{"compound": "W2NbS6", "system": "2D slab, biaxial strain ε∥ = +1%", "method": "MACE-MPA-0 (machine-learned potential)", "E_strain [meV/atom]": 2.739, "average in-plane stress σ2D (+ tensile, − compressive) [N/m]": 1.412}